Os monomer on Fe(100) by RPBE (remark: the same calculation in r2SCAN+rVV10 missed its lab check on barriers) → hopping diffusion barrier E_hop along the lowest-barrier direction 0.997 eV, barrier for replacement of a surface-layer atom by the adatom (exchange process) 0.816 eV
GaN(0001) with three Cl for every four top Ga atoms and adsorbed ZrCl4, molecular adsorption, coverage 0.95 nm⁻² by RPBE-D3//r²SCAN+rVV10 (remark: not checked against measurements; the slab has an unscreened polarization field; a bond of the surface opens) → adsorption energy E_ads (negative = exothermic) -0.12 eV
(2×1)-reconstructed Ge(100) surface with each dimer atom capped by a single H, band of the umbrella of CH3 bonded to C (mixed with the wag of CH2 bonded to C and N; one mode per cell) at the reacting site after the step Ge-H* + Hf(NEtMe)4 → Ge-NEtMe* + HfH(NEtMe)3, slab model with a cell area of 1.3 nm² by r²SCAN+rVV10 (remark: the product may have lower forms) → harmonic wavenumber 1385 cm-1
SiH2I2 on the Si/Ti-terminated (0001) surface of Ti5Si3 by r²SCAN+rVV10//rev-vdW-DF2 (remark: the same calculation in rev-vdW-DF2 missed its lab check on binding energies; run without spin, with rev-vdW-DF2's change with spin added; the program warned about an electronic state; an adsorbate has partly split; some starts fell apart, so it may be short-lived) → ΔG_ads (harmonic approximation, 200 °C, 10 Pa) -1.89 eV, ΔG_ads (harmonic approximation, 300 °C, 10 Pa) -1.63 eV, ΔG_ads (harmonic approximation, 400 °C, 10 Pa) -1.36 eV
amorphous In-Zn oxide (In:Zn = 1:2), O atom (of those within 4 Å) whose 1s level changes most at an O vacancy (charge 0) by r²SCAN ΔSCF (remark: not checked against measurements; a learned potential made the glass; some sites may ionize in a larger cell; some sites aren't minima in HSE06; some sites include a lasting rearrangement of the glass) → O 1s core-level shift (CLS) averaged over 26 sites and referenced to the mean O binding energy in the defect-free film -0.05 eV, XPS binding-energy shift of O 1s from the oxygen average in the defect-free film (lowest value among 26 sites) -0.67 eV, O 1s binding energy minus its mean over O atoms in the defect-free film, highest of 26 sites 0.61 eV, 1σ spread of the O 1s core-level binding-energy shift over 26 sites 0.28 eV, O 1s core-level binding energy shift relative to the O average in the defect-free film, averaged over the 8 sites bonded to 2 In and 2 Zn 0.01 eV, O 1s core-level binding energy shift relative to the O average in the defect-free film, averaged over the 3 sites bonded to 1 In and 2 Zn -0.21 eV
gas-phase ligand exchange Ru(MeCp)2 + AlCl3 → Ru(MeCp)Cl + Al(MeCp)Cl2 by r²SCAN-D4//ωB97X-D3(BJ) (remark: not checked against measurements) → relative enthalpy ΔH of the singlet TS in step 1 of 2 at 298 K (separated reactants as zero) 36.8 kJ/mol
Zr(NEtMe)4 adsorbed on W(110), with half a layer of O in threefold hollows (2×1), coverage 0.59 per nm², intact by r²SCAN+rVV10 (remark: at best metastable, as a reacted form is lower in r2SCAN+rVV10) → shortest bond length between an N atom of the adsorbate and an W atom of the surface 2.29 Å, shortest bond length between an Zr atom of the adsorbate and an O atom of the surface 2.30 Å, largest change in Zr-N bond length on adsorption 0.256 Å, largest change in C-N bond length on adsorption 0.043 Å, largest change in C-H bond length on adsorption 0.017 Å
Ga7AlAs8 [F-43m], interstitial Mg, an ordered alloy, in the growth that favours it most, with chemical potentials relative to the elements of -0.72 eV for Mg by r²SCAN with HSE06 band edges + a hydrogenic model with r²SCAN's band mass (remark: a lower state may be missing; not checked against measurements) → ΔE_f(q = +1) with the Fermi energy at the VBM 1.94 eV, ΔE_f(q = 0) with the Fermi energy at the VBM 3.42 eV
unsupported 12-cation-layer Hf0.5Zr0.5O2 (100) slab cleaved from the tetragonal P42/nmc phase, indexed with a = 3.6 Å, b = 3.6 Å, c = 5.2 Å, alternating Hf/Zr layers, no adsorbates by r²SCAN+rVV10 (remark: not checked against measurements) → mean Bader charge of the cations in cation layer 1, counted inward from the surface and averaged over the two faces 2.61 e, mean Bader charge of the cations in cation layer 2, counted inward from the surface and averaged over the two faces 2.64 e, mean Bader charge of the cations in cation layer 3, counted inward from the surface and averaged over the two faces 2.65 e, mean Bader charge of the cations in cation layer 4, counted inward from the surface and averaged over the two faces 2.68 e, mean Bader charge of the cations in cation layer 5, counted inward from the surface and averaged over the two faces 2.67 e, mean Bader charge of the cations in cation layer 6, counted inward from the surface and averaged over the two faces 2.68 e
TS2 for Si–O bond cleavage in Si(OSiH3)3-OSiH3 (SiO2 cluster model) by aqueous H2F3⁻, 3 further explicit waters, etchant at 1 mol/L, associative path; at this point: H transfer by B3LYP-D4/C-PCM → interatomic distance r(Si-O) for the bond to the departing group 1.869 Å, modulus of the imaginary frequency ω_i 385 cm-1
an O dangling bond (backed by one Si) near the interface of SiO2 on 3C-SiC(001), 3.6 Å into the amorphous SiO2 from interface 1 by HISS (remark: one site in one model; shallow levels aren't counted; its depth differs with its charge) → stable charge with the Fermi level at the VBM of 3C-SiC 0.00 e, stable charge with the Fermi level at the CBM of 3C-SiC -1 e
Zn_2/α-cristobalite SiO2(101) with 4.9 single Si–OH groups per nm², adsorption only, no surface reaction by r²SCAN+rVV10 (remark: this method missed its lab check; the heaped form may be barely stable, or a saddle) → relative energy of the upright or heaped isomer with respect to the flat-lying isomer 0.18 eV
subsurface interstitial F under the Al/Ru-terminated RuAl(110) surface, the most weakly bound atom of an adsorbed layer of 10.5 F atoms/nm² (8 per cell), with the others left on the surface, most stable site 2.15 to 4.3 Å deep by rev-vdW-DF2 (remark: metastable, as a structure with a displaced host atom lies over 1 eV lower) → ν_min(F) (lowest of 3 modes, fixed host) 218 cm-1, median of the three fluorine vibration frequencies in the rigid-lattice approximation 298 cm-1, highest of the three vibrational frequencies of F (host atoms fixed) 406 cm-1
the aqueous conversion of [Zr(P2O7)(H2O)6] (square antiprismatic, singlet, ligand bound by 2 phosphoryl O) to [Zr(HP2O7)(OH)(H2O)4] (pentagonal bipyramidal, singlet, ligand bound by 2 phosphoryl O, protonated at phosphoryl O), balanced by liquid water; ligand, in any protonation state: pyrophosphate by ωB97M-V/SMD//B3LYP-D4 with 12 explicit outer waters and a learned potential's vibrations (remark: not checked against measurements; unsure by about 10 kJ/mol) → ΔG°(25 °C) 34.0 kJ/mol
F-43m InP containing 6.1×10²⁰ cm⁻³ of Zr_In defects (3.12% of In sites), periodic array of neutral dopants, undoped r2SCAN+rVV10 lattice, site symmetry -42m, no SOC by r2SCAN (remark: not checked against measurements; another form is close in energy, and other methods may prefer it; dopant states pin the Fermi level, so the carrier count is an estimate) → average energy above E_V of the second-lowest majority-spin Zr d-derived level in the CB 1.88 eV, E − E_V at the bottom of the second-lowest majority-spin Zr d conduction-band level 1.61 eV, E_top of the second-lowest majority-spin Zr d conduction-band level − E_VBM 2.53 eV, filling of the second majority-spin Zr d level counted up from the lowest, in the conduction band 0.0 %, share on Zr of the second-lowest majority-spin Zr d level in the conduction band 50 %
the reaction Sc(MeCp)3* → Sc(MeCp)2* + (MeCp)* on Al/Sc-terminated Al3Sc(111) precovered with 6.9 H per nm², 2.03 nm² cell by RPBE//rev-vdW-DF2 (remark: the barrier may be too high, as the path starts above the reactants' lowest state; the surface itself rearranges; the search may have missed a lower arrangement of the layer; any barrier to entering the layer is left out; no saddle was found on the path) → highest energy on the proposed pathway, relative to the vapor-phase reactant 0.83 eV